At the ωB97X-D3(BJ) level, gaseous SeCl⁺ (triplet, cation of: selenium monochloride) shows a Hirshfeld partial charge on selenium of 0.72 e, a Hirshfeld partial charge on chlorine of 0.28 e, a Hirshfeld ρ_s(Se) of 1.59 and a Hirshfeld ρ_s(Cl) of 0.41.

According to ωB97X-D3(BJ), gaseous Se(OEt)2 (name: diethoxoselenium) has a Hirshfeld partial charge on selenium of 0.21 e and a Hirshfeld charge on each ethoxo ligand of -0.11 e.

At the ωB97X-D3(BJ) level, gaseous SeI2 (name: selenium diiodide) shows a Hirshfeld partial charge on selenium of 0.02 e and a q_Hirshfeld per I atom of -0.01 e.

At the ωB97X-D3(BJ) level, gaseous SeO2(OH) (name: hydroxodioxoselenium) shows a Hirshfeld partial charge on selenium of 0.64 e, an algebraically smallest Hirshfeld (stockholder) charge on one oxygen atom bound solely to the central selenium of -0.32 e, a highest Hirshfeld atomic charge of a terminal oxygen bound to the central selenium of -0.28 e, a Hirshfeld charge on the hydroxyl group of -0.04 e, a Hirshfeld ρ_s(Se) of 0.29 and a minimum Hirshfeld N_α − N_β for one terminal O on the central Se of 0.28.

According to ωB97X-D3(BJ), gaseous Se(CF3)⁺ (triplet, cation of: (trifluoromethyl)selenium) has a Hirshfeld partial charge on selenium of 0.74 e, a Hirshfeld partial charge of the trifluoromethyl (CF₃) ligand of 0.26 e, a Hirshfeld ρ_s(Se) of 1.93 and a Hirshfeld spin density on the CF3 group of 0.07.

According to ωB97X-D3(BJ), gaseous Se(SiH3)Cl⁺ (doublet, cation of: chloro(silyl)selenium) has a Hirshfeld partial charge on selenium of 0.46 e, a silyl group charge (Hirshfeld) of 0.38 e, a Hirshfeld partial charge on chlorine of 0.17 e, a Hirshfeld ρ_s(Se) of 0.75, a silyl Hirshfeld spin population of 0.05 and a Hirshfeld ρ_s(Cl) of 0.20.

At the ωB97X-D3(BJ) level, gaseous Se(SiMe3)⁺ (triplet, cation of: (trimethylsilyl)selenium) shows a Hirshfeld partial charge on selenium of 0.49 e, a Hirshfeld charge on the trimethylsilyl ligand of 0.51 e, a Hirshfeld ρ_s(Se) of 1.85 and a Hirshfeld spin population on the trimethylsilyl ligand of 0.14.

According to ωB97X-D3(BJ), gaseous SeCl(OiPr)⁻ (doublet, anion of: chloro(isopropoxo)selenium) has a Hirshfeld partial charge on selenium of -0.07 e, a Hirshfeld partial charge on chlorine of -0.62 e, an OiPr Hirshfeld charge of -0.32 e, a Hirshfeld ρ_s(Se) of 0.75, a Hirshfeld ρ_s(Cl) of 0.10 and a Hirshfeld spin population of the OiPr group of 0.16.